DFT results

* SnCdAg2STe3 (Cc): HSE06 computed bandgap 0.61 eV